We ran r2SCAN+SOC on hexagonal Sc3In in P63/mmc and found that its calculated energy band gap is 0.00 eV.

We ran r2SCANh on Mg5S3Te2 in I-4m2 and found that its calculated energy band gap is 3.07 eV.